DFT results

the praseodymium copper oxide Pr<sub>2</sub>CuO<sub>4</sub> [I4/mmm] was studied in PBEsol, where its magnetic moment per atom equals 0.50 Bohr magnetons per atom. intermetallic Pd<sub>2</sub>Ni [I4/mmm] was studied in HSE06, where its magnetic moment per atom equals 0.60 Bohr magnetons per atom.